Simulation summary

orthorhombic Fe₇Co₄Si₅ (Amm2), transition: Curie | PBE force theorem, mean field | Curie point from molecular-field theory with force-theorem exchange constants: 1152 K
hexagonal SrMn₄Bi₅ (P6̄m2), transition: Curie | PBE force theorem, mean field | Curie point from molecular-field theory with force-theorem exchange constants: 602 K
B2 FeCo (Pm3̄m), transition: Curie | PBE force theorem, mean field | Curie point from molecular-field theory with force-theorem exchange constants: 2221 K
orthorhombic YCo₅ (Cmmm), transition: Curie | PBE force theorem, mean field | Curie point from molecular-field theory with force-theorem exchange constants: 1294 K
MnRhGe (Ima2), transition: Curie | PBE force theorem, mean field | Curie point from molecular-field theory with force-theorem exchange constants: 802 K
hexagonal MnCu₄In (P6₃mc), transition: Curie | PBE force theorem, mean field | Curie point from molecular-field theory with force-theorem exchange constants: 127 K
Co2MnGe (Fm-3m), transition: Curie | PBE force theorem, mean field | Curie point from molecular-field theory with force-theorem exchange constants: 1196 K